monoclinic La8Sb4AsS3 (C2/m, No. 12) by r2SCAN meta-GGA -> D(E) averaged from about 0.4 eV below to about 0.4 eV above E_F 0.380 states/eV per atom, G_VRH 37.18 GPa, E_Hill 93.50 GPa, formation energy referenced to the R-3m phases of La8As5S3 and La8Sb5S3 18.34 meV per atom, Hill-averaged Poisson ratio 0.258, speed of sound (longitudinal, polycrystalline) 4.384 km/s
KAg3ClF5 (Pm) by DFT (PBEsol) -> formation energy per atom -1.31 eV atom⁻¹
hexagonal Zr4C2SiSn (P-6m2, No. 187) by DFT (PBEsol) -> D(E) averaged from about 0.4 eV below to about 0.4 eV above E_F 0.355 states/eV per atom
monoclinic ordered PtSe1.5Te0.5 (P2/m, No. 10), neutral Se vacancy (VSe) (site 3 of 3), 24-atom host supercell by optB86b-vdW -> D(E) averaged from about 0.4 eV below to about 0.4 eV above E_F 0.342 states/eV per atom
rhombohedral Ca2LaTaO6 (R-3, No. 148), neutral O vacancy (VO), 30-site supercell, all Δμ = 0 relative to the elemental phases by r²SCAN+D3(BJ)-ATM -> formation energy 6.97 eV
orthorhombic Sr2AgCuBi2 (Amm2, No. 38) by r2SCAN meta-GGA -> average volume per atom 29.1 Å3/atom
Ta2Pd9Zn (P4/mmm) by BEEF-vdW (remark: doubtful) -> D(E) averaged from about 0.4 eV below to about 0.4 eV above E_F 0.608 states/eV per atom
HfSn4SSe9, substitutional P on the Se site (PSe) (site 2 of 9) in a sheet, on 1 of 18 sublattice sites by DFT (PBEsol) (remark: doubtful) -> WF 5.86 eV